formula, space group, system, method, remark, result
ScIn3O6 (scandium indium oxide), "P-3m1, no. 164", -0.8% uniaxial strain along [11-20], SevenNet-0+D3(BJ) (machine-learned potential), -, energy relative to the unstrained structure 0.310 meV/atom; tension-positive uniaxial stress -0.927 GPa
ordered Hg0.5Zn0.5O, "Cmmm, no. 65", +2.4% uniaxial strain along [100], MACE-MPA-0 (machine-learned potential), -, energy relative to the unstrained structure 1.833 meV/atom; tension-positive uniaxial stress 1.543 GPa
La2C3 (lanthanum carbide), "I-43d, no. 220", -0.8% biaxial strain in the (001) plane, PET-MAD-S 1.6 (machine-learned potential), -, energy relative to the unstrained structure 1.340 meV/atom; mean biaxial stress (tension positive) -1.585 GPa
TiVO4, Cmmm, -1.6% biaxial strain in the (100) plane, MACE-MPA-0 (machine-learned potential), -, energy relative to the unstrained structure 8.598 meV/atom; mean biaxial stress (tension positive) -8.398 GPa
MoS2 (molybdenum sulfide), -, "two-dimensional (2D) nanosheet, +3% uniaxial strain along a shortest lattice vector, other dimensions held", REBO (force field), -, energy relative to the unstrained structure 12.15 meV/atom; uniaxial membrane stress (negative in compression) 4.403 N/m
Mn-Pt-Ni compound MnPtNi6, "P4/mmm, no. 123", +1% uniaxial strain along [110], MACE-MPA-0 (machine-learned potential), -, energy relative to the unstrained structure 0.900 meV/atom; tension-positive uniaxial stress 2.395 GPa
hawleyite (CdS), -, +1% uniaxial strain along [111], AM05, -, energy relative to the unstrained structure 0.543 meV/atom; tension-positive uniaxial stress 0.699 GPa
Co-Ag-Cu-Al compound CoAgCuAl, "I-4m2, no. 119", "+2% biaxial strain in the (001) plane, other dimensions held", PET-OMat-S (machine-learned potential), -, energy relative to the unstrained structure 9.198 meV/atom; mean biaxial stress (tension positive) 5.088 GPa
tetragonal K2SnBr6, -, +2% uniaxial strain along [100], DFT (PBE), -, energy relative to the unstrained structure 0.343 meV/atom; tension-positive uniaxial stress 0.171 GPa
LaAgPbSb (lanthanum silver lead antimonide), "P4/nmm, no. 129", +1.5% biaxial strain in the (110) plane, PET-OMAD-S (machine-learned potential), -, energy relative to the unstrained structure 3.497 meV/atom; mean biaxial stress (tension positive) 1.418 GPa
ordered NaBiS1.5Se0.5, "Imm2, no. 44", -1.2% uniaxial strain along [010], DFT (PBE), -, energy relative to the unstrained structure 1.432 meV/atom; tension-positive uniaxial stress -1.490 GPa
ordered YSc0.5In0.5N2, "C2/m, no. 12", +1% biaxial strain in the (100) plane, PET-MAD-S 1.6 (machine-learned potential), -, energy relative to the unstrained structure 3.122 meV/atom; mean biaxial stress (tension positive) 3.698 GPa
PtPdGeSi, "Pmc21, no. 26", +0.8% uniaxial strain along [001], MACE-MPA-0 (machine-learned potential), -, energy relative to the unstrained structure 0.431 meV/atom; tension-positive uniaxial stress 1.086 GPa
WMo2Si6, C222, -4.5% biaxial strain in the (001) plane, DFT (PBE), -, energy relative to the unstrained structure 82.36 meV/atom; mean biaxial stress (tension positive) -23.73 GPa
ordered CaMg1.75Zn0.25, "Amm2, no. 38", "+2% biaxial strain in the (001) plane, other dimensions held", DFT (PBEsol), doubtful, energy relative to the unstrained structure 4.421 meV/atom
Ga2AlP3 (gallium aluminum phosphide), "Imm2, no. 44", +6.75% shear strain between [001] and [100], DFT (PBEsol), doubtful: it includes the strain energy of another functional's geometry, energy relative to the unstrained structure 17.99 meV/atom
ordered CdS0.5Se0.5, "C2/m, no. 12", +0.75% biaxial strain in the (100) plane, PET-OMat-S (machine-learned potential), -, energy relative to the unstrained structure 0.691 meV/atom; mean biaxial stress (tension positive) 0.662 GPa
Ba2HfRuO6 (barium hafnium ruthenium oxide), "P4/mmm, no. 123", "+1.6% biaxial strain in the (001) plane, other dimensions held", SevenNet-0 (machine-learned potential), not the ground state, energy relative to the unstrained structure 7.748 meV/atom; mean biaxial stress (tension positive) 5.276 GPa
HfZrTiTe6 (hafnium zirconium titanium telluride), "P3m1, no. 156", -0.75% biaxial strain in the (0001) plane, PBE+D3(BJ), -, energy relative to the unstrained structure 0.862 meV/atom; mean biaxial stress (tension positive) -0.675 GPa
ordered AlP0.25As0.75, "Pmm2, no. 25", -2.4% biaxial strain in the (001) plane, DFT (r2SCAN), -, energy relative to the unstrained structure 10.63 meV/atom; mean biaxial stress (tension positive) -3.253 GPa
Pt-Pd compound PtPd, "I41/amd, no. 141", +3.6% shear strain between [001] and [110], PET-OMAD-S (machine-learned potential), -, energy relative to the unstrained structure 4.450 meV/atom; shear stress σ_s 2.731 GPa
Zn2SSe, P-4m2, +3% biaxial strain in the (001) plane, DFT (PBEsol), -, energy relative to the unstrained structure 9.371 meV/atom; mean biaxial stress (tension positive) 2.305 GPa
BN, P-6m2, +1.5% shear strain between [1-100] and [0001], GFN1-xTB (tight binding), -, energy relative to the unstrained structure 0.000 meV/atom; shear stress σ_s 0.005 GPa
GaS (gallium sulfide), -, "two-dimensional (2D) nanosheet, +1.6% uniaxial strain along a shortest lattice vector, other dimensions held", SevenNet-l3i5+D3(BJ) (machine-learned potential), -, energy relative to the unstrained structure 1.559 meV/atom; uniaxial membrane stress (negative in compression) 1.095 N/m